First-principles data

1. FePd6Zn5 (space group C2/m), (100) surface, 6.5 Å film: r2SCAN meta-GGA surface formation energy 1.32 J m⁻²
2. Mg2MnCl6, neutral Mn-on-Mg antisite in a sheet, simulation box of 27 atoms: DFT (PBEsol) EA 4.42 eV
3. Zr2Cu2Ga3 (space group P21/m), neutral Cu-on-Ga antisite (3-fold site), 28-atom cell, from the pure elements: r²SCAN+D3(BJ)-ATM defect formation enthalpy ΔHf 1.35 eV
4. V5S4 (space group I4/m, tetragonal), Ni substitutional on vanadium (7-fold site), site fraction 1/15: HSE06 hybrid DFT D(E) averaged from about 0.4 eV below to about 0.4 eV above EF 0.349 states/eV per atom
5. Zr2WMoS8 (space group Pmm2, orthorhombic), Se substitutional on S (next to 2 Mo and 1 Zr), site fraction 1/16: rVV10 D(E) averaged from about 0.4 eV below to about 0.4 eV above EF 0.594 states/eV per atom
6. chalcopyrite-type ZnGeP2, Se substitutional on Ge, x_Se = 10%: DD-r²SCANH theoretical max. energy gap near EF 1.152 eV, theoretical energy of the lowest unoccupied state relative to the highest occupied state 1.152 eV [experiment: undoped ZnGeP2 (chalcopyrite, I-42d): band gap = 2.2 eV (298 K)]
7. Sc6PtSe2 (space group P-62m, hexagonal), neutral Se interstitial, simulation box of 27 atoms: DFT (PBEsol) D(E) averaged from about 0.4 eV below to about 0.4 eV above EF 0.867 states/eV per atom
8. Al2GaPAs2(010) surface (space group Imm2, orthorhombic), film thickness 11.9 Å: DFT-LDA (remark: doubtful: it includes the strain energy of another functional's geometry) surface formation energy 0.93 J m⁻²
9. Y3Au3Ag3In2Ga (space group Imm2): WC (remark: doubtful: it includes the strain energy of another functional's geometry) ΔH_mix relative to YAuAgIn (F-43m) and YAuAgGa (F-43m) -0.327 meV per atom
10. RhTeBr (space group R3m, rhombohedral): r²SCAN+rVV10 bulk elastic modulus 34 GPa
11. VIr2Al8 (space group Immm), (001) surface, 16.6 Å film: r²SCAN+SOC surface formation energy 2.13 J m⁻²
12. MoWVReTe8 (space group Cm, monoclinic): PET-OMat-S (machine-learned potential) (remark: doubtful: it includes the strain energy of another functional's geometry) ΔH_mix relative to Mo2VReTe8 (Imm2) and W2VReTe8 (Imm2) -0.508 meV per atom
13. K5LiSb2 (space group R-3m, rhombohedral), Cd substitutional on Li, site fraction 1/4: SevenNet-0 (machine-learned potential) substitutional energy -0.13 eV
14. SrBe2P2(101) surface (space group I4/mmm, tetragonal), film thickness 10.5 Å: DFT-LDA ionization energy 4.99 eV
15. CuVO3(010) surface (space group Cm, monoclinic), film thickness 6.3 Å: HSE06 hybrid DFT EA 4.50 eV
16. ZrNbCGe(11-20) surface (space group P-3m1, trigonal), film thickness 6.5 Å: r2SCAN meta-GGA surface formation energy 2.18 J m⁻²
17. Ag8Cu (space group P-31m, trigonal): r2SCAN meta-GGA formation enthalpy 0.04 eV atom⁻¹
18. Hf2NiSi2 (space group P4/mbm, tetragonal): BEEF-vdW D(E) averaged from about 0.4 eV below to about 0.4 eV above EF 0.385 states/eV per atom
19. Ca2Pt2In(010) surface (space group C2/c, monoclinic), film thickness 11.3 Å: r²SCAN+SOC D(E) averaged from about 0.2 eV below to about 0.2 eV above EF 0.435 states/eV per atom
20. RbTl2F7(100) surface (space group Cmmm, orthorhombic), film thickness 6.9 Å: N12 (remark: doubtful: it includes the strain energy of another functional's geometry) surface formation energy 0.19 J m⁻²
21. HfO2 (space group P42/nmc), (101) surface, 5.8 Å film: HSE06 hybrid DFT surface formation energy 1.15 J m⁻²
22. Cu2ZnHg3B2Se8 (space group C2, monoclinic): evGW0@r²SCAN theoretical energy band gap 0.55 eV
23. RhSn4 (space group I41/acd, tetragonal): vdW-DF3-opt2 theoretical energy band gap 0.00 eV
24. Au5Ag6Ga, (001) thin film, thickness ≈ 12 Å, indexed as {110} in the underlying tetragonal cell, Cd substituted for the outermost Ag: HSEsol theoretical energy band gap 0.00 eV
25. Ta5Mo (space group P4/mmm), (110) surface, 9.2 Å film: DFT (PBEsol) surface formation energy 2.68 J m⁻²
26. CdZn3O4 (space group R-3m, rhombohedral): MACE-MPA-0 (machine-learned potential) G_VRH 52.72 GPa, isotropic Young's modulus in the Voigt–Reuss–Hill (VRH) scheme 142.4 GPa, elastic stiffness coefficient c11 229.1 GPa, elastic stiffness coefficient c12 125.1 GPa, elastic stiffness coefficient c13 114.5 GPa, elastic stiffness coefficient c33 262.0 GPa
27. Y2CF2 (space group P-3m1), (11-20) surface, 10.9 Å film: WC (remark: doubtful: it includes the strain energy of another functional's geometry) surface formation energy 1.60 J m⁻²
28. Co4Pt5Zn(110) surface (space group P4/mmm, tetragonal), film thickness 5.7 Å: WC WF 5.03 eV
29. HfCo2Al (space group Fm-3m), neutral Co vacancy, 32-atom cell: r²SCAN+rVV10 (remark: doubtful) D(E) averaged from about 0.4 eV below to about 0.4 eV above EF 0.369 states/eV per atom, spin polarization ratio near the Fermi energy 48.29 %, total spin magnetic moment of the cell 5.555 Bohr magnetons, maximum local spin moment 1.071 Bohr magnetons
30. CdFeC2O6 (space group R-3, rhombohedral): MN15-L maximum local spin moment 3.755 Bohr magnetons
31. Fr4NaAg3S4 (space group C2/m, monoclinic): HSE06 hybrid DFT (remark: doubtful: it includes the strain energy of another functional's geometry) ΔH_mix relative to FrAgS (Cmcm) and FrNaS (Cmcm) -0.907 meV per atom
32. MgZrRh (space group Pnma), (100) surface, 11.1 Å film: r²SCAN+SOC (remark: doubtful: it includes the strain energy of another functional's geometry) surface formation energy 1.85 J m⁻²